Calculated properties

formula; symmetry; system; functional; remark; result
β-silicon nitride; -; H-O pair (H(i)–O(i)), spin magnetic moments of 1 and 0 μB in charge states 0 and -1, respectively, metastable in charge state 0; HSE; "one charge is never the lowest (negative U); from an extrapolated curve; such barriers missed their lab check, and real ones can be far lower"; "nonradiative electron capture barrier in the Marcus approximation, charge state 0 before capture 1.97 eV; classical barrier to hole trapping by the defect in charge state -1, from configuration-coordinate curves 0.01 eV; Marcus barrier for hole capture in charge state -1 0.01 eV"
monoclinic HfO2; P21/c; W on Hf's site, net spin 0 μB at charge +2 and 1 μB at charge +1; HSE; such barriers missed their lab check, and real ones can be far lower; nonradiative electron capture barrier in the Marcus approximation, charge state +2 before capture 1.09 eV
4H-silicon carbide; -; Co-for-Si substitution (Co(Si)), h configuration on the Si sublattice, M(q = 0) = 3 μ_B, M(q = -1) = 4 μ_B, with the q = 0 state metastable; DD-r²SCAN; "the spin is unsure; such barriers missed their lab check, and real ones can be far lower"; Marcus barrier for hole capture in charge state -1 0.42 eV
diamond cubic Si; Fd-3m; S on Si's site next to interstitial Ni, net spin 0 μB at charge +2 and 1 μB at charge +1; DD-r²SCAN; "other motions may carry the capture; such barriers missed their lab check, and real ones can be far lower"; nonradiative electron capture barrier in the Marcus approximation, charge state +2 before capture 1.27 eV